DFT results

With r2SCAN ΔSCF on r2SCAN+rVV10 geometries, we obtain for a surface Co atom (bonded to 7 Si, and to Cl of the adsorbate; 0.5 Å below the adsorbate-free surface's top heavy atom) beside reacted SiMe2Cl2 (split into C2H6ClSi (on Co) and Cl (on Co and Si)) on bare CoSi2(111), ending in a Si-Co-Si trilayer (coverage 0.91 per nm²) (remark: its lab check passed, but had no case like this; other products may be lower) a Co 2p3/2 chemical shift referenced to the substrate's own Co 2p3/2 line of -0.27 eV, an initial-state Co 2p3/2 chemical shift referenced to the substrate signal of -0.08 eV and a relaxation contribution to the Co 2p3/2 chemical shift with respect to the substrate peak of -0.19 eV.
With RPBE ΔSCF on r2SCAN+rVV10 geometries, we obtain for a surface Co atom (bonded to H and 9 Co, and to C of the adsorbate; 0.1 Å above the adsorbate-free surface's top heavy atom) beside reacted RuCp2 (split into C10H9Ru (on Co) and H (on Co)) on Co(0001) (clean surface) (areal coverage of 1.19 per square nanometer) (remark: its lab check passed, but had no case like this; other products may be lower; about the mean of a spin-split line) a Co 2p3/2 chemical shift referenced to the substrate's own Co 2p3/2 line of -0.21 eV.